DFT results

* Ga2O3 in the amorphous state, Ga atom (with a share of the trapped electrons; neighbours O at 1.88, 1.96, 1.97 and 2.18 Å; nearest metal Ga at 2.41 Å; 3.43 Å from the defect) at interstitial H (charge -1; as a hydroxyl; nearest metals Ga at 2.2 Å, Ga at 2.7 Å, Ga at 3.0 Å, Ga at 3.2 Å and Ga at 3.3 Å): r2SCAN (remark: such values missed their lab check; a learned potential made the glass; metals trap two of the electrons, and in HSE06 such forms are almost never as stable as charge +1; includes a lasting rearrangement of the glass) ⁷¹Ga quadrupolar coupling constant C_Q -26.4 MHz, asymmetry parameter η of the electric field gradient tensor 0.40
* amorphous InGaZnO4, Ga atom (bonded to 4 O and 1 H; to 4 O without the defect; 1.75 Å from the defect) at an O vacancy holding two H (charge 0; as two H on metals; the missing O was bonded to 2 Ga and 1 Zn; nearest metals Ga at 1.9 Å, Zn at 2.1 Å, Ga at 2.5 Å, Ga at 3.1 Å and Zn at 3.4 Å): r2SCAN (remark: such values missed their lab check; a learned potential made the glass; the sign means little, as η is near 1) ⁷¹Ga quadrupolar coupling constant C_Q 17.6 MHz, asymmetry parameter η of the electric field gradient tensor 0.97
* amorphous In-Ga-Zn oxide (In:Ga:Zn = 1:3:2), Ga atom (bonded to 4 O at 1.83 to 1.91 Å), defect-free, quenched sample 5: HSE06 on r²SCAN geometries (remark: such values missed their lab check; a learned potential made the glass; the sign means little, as η is near 1) ⁷¹Ga quadrupolar coupling constant C_Q -11.7 MHz
* amorphous ternary oxide containing indium and gallium in a mole ratio of 1 to 5, Ga atom (bonded to 4 O at 1.83 to 1.97 Å), sample 2, generated by quenching, no defect introduced: r²SCAN with semicore states (remark: such values missed their lab check; a learned potential made the glass) ⁷¹Ga quadrupolar coupling constant C_Q 19.9 MHz
* amorphous ternary oxide containing gallium and zinc in a mole ratio of 5 to 1, Ga atom (bonded to 4 O; 3.32 Å from the defect) at an O vacancy (charge 0; the missing O was bonded to 2 Ga and 2 Zn; nearest metals Ga at 1.5 Å, Ga at 1.7 Å, Zn at 2.5 Å, Zn at 2.6 Å and Ga at 3.3 Å): LAK on r²SCAN geometries (remark: such values missed their lab check; a learned potential made the glass) ⁷¹Ga quadrupolar coupling constant C_Q 19.5 MHz
* amorphous ternary oxide containing indium and gallium in a mole ratio of 1 to 1, Ga atom (bonded to 5 O; 3.60 Å from the defect) at interstitial H (charge -1; as a hydroxyl; nearest metals Ga at 2.6 Å, In at 2.6 Å, In at 2.6 Å, In at 2.7 Å and In at 3.2 Å): r2SCAN (remark: such values missed their lab check; a learned potential made the glass; it may ionize in a larger cell; metals trap two of the electrons, and in HSE06 such forms are almost never as stable as charge +1) ⁷¹Ga quadrupolar coupling constant C_Q -20.9 MHz, asymmetry parameter η of the electric field gradient tensor 0.61
* amorphous In-Ga-Zn oxide (In:Ga:Zn = 1:2:1), Ga atom (bonded to 4 O; 2.95 Å from the defect) at an O vacancy holding one H (charge -1; as H on metal; the missing O was bonded to 1 In, 1 Ga and 1 Zn; nearest metals Ga at 1.7 Å, In at 2.1 Å, Zn at 2.5 Å, Ga at 2.9 Å and Ga at 3.1 Å): LAK on r²SCAN geometries (remark: such values missed their lab check; a learned potential made the glass; it may ionize in a larger cell; metals trap two of the electrons, and in HSE06 such forms are almost never as stable as charge +1) ⁷¹Ga quadrupolar coupling constant C_Q 17.6 MHz
* amorphous In-Ga-Zn-O (In:Ga:Zn = 1:4:1), Ga atom (neighbours O at 1.81, 1.86, 1.87 and 2.00 Å; nearest metal Ga at 2.88 Å; 2.45 Å from the defect) at an O vacancy (charge +2; the missing O was bonded to 1 In and 2 Ga; nearest metals Ga at 2.4 Å, In at 2.5 Å, Ga at 2.9 Å, Ga at 2.9 Å and Ga at 3.3 Å): LAK on r²SCAN geometries (remark: such values missed their lab check; a learned potential made the glass) ⁷¹Ga quadrupolar coupling constant C_Q 51.9 MHz, asymmetry parameter η of the electric field gradient tensor 0.46
* amorphous In-Ga-Zn-O (In:Ga:Zn = 2:2:1), Ga atom (neighbours O at 1.84, 1.92, 1.95, 2.02 and 2.17 Å; nearest metal Zn at 3.08 Å; 2.49 Å from the defect) at interstitial H (charge +1; as a hydroxyl; nearest metals Ga at 2.5 Å, Zn at 2.6 Å, In at 2.8 Å, In at 2.8 Å and In at 3.0 Å): r2SCAN (remark: such values missed their lab check; a learned potential made the glass; the sign means little, as η is near 1) ⁷¹Ga quadrupolar coupling constant C_Q -16.3 MHz, asymmetry parameter η of the electric field gradient tensor 0.99
* amorphous In-Ga-Zn oxide (In:Ga:Zn = 5:1:3), Ga atom (bonded to 4 O; 2.22 Å from the defect) at interstitial H (charge -1; as H on metal; nearest metals In at 1.9 Å, In at 2.1 Å, Ga at 2.2 Å, Zn at 3.0 Å and Zn at 3.1 Å): HSE06 on r²SCAN geometries (remark: such values missed their lab check; a learned potential made the glass; usually not the lowest form at this charge) ⁷¹Ga quadrupolar coupling constant C_Q -13.9 MHz
* amorphous ternary oxide containing indium and gallium in a mole ratio of 1 to 2, Ga atom (bonded to 4 O; 3.05 Å from the defect) at interstitial H (charge -1; as a hydroxyl; nearest metals Ga at 2.3 Å, Ga at 2.6 Å, Ga at 2.7 Å, In at 2.8 Å and Ga at 3.1 Å): LAK on r²SCAN geometries (remark: such values missed their lab check; a learned potential made the glass; metals trap two of the electrons, and in HSE06 such forms are almost never as stable as charge +1; includes a lasting rearrangement of the glass) ⁷¹Ga quadrupolar coupling constant C_Q -17.6 MHz
* amorphous In-Ga-Zn-O (In:Ga:Zn = 3:1:1), Ga atom (bonded to 5 O; 3.78 Å from the defect) at an O vacancy holding one H (charge -1; as H on metal; the missing O was bonded to 3 In; nearest metals In at 1.8 Å, In at 2.0 Å, In at 2.5 Å, Zn at 2.6 Å and In at 3.6 Å): HSE06 on r²SCAN geometries (remark: such values missed their lab check; a learned potential made the glass; metals trap two of the electrons, and in HSE06 such forms are almost never as stable as charge +1) ⁷¹Ga quadrupolar coupling constant C_Q 15.5 MHz
* amorphous ternary oxide containing indium and gallium in a mole ratio of 3 to 1, Ga atom (bonded to 4 O at 1.80 to 1.91 Å), sample 2, generated by quenching, no defect introduced: HSE06 on r²SCAN geometries (remark: such values missed their lab check; a learned potential made the glass) ⁷¹Ga quadrupolar coupling constant C_Q 14.5 MHz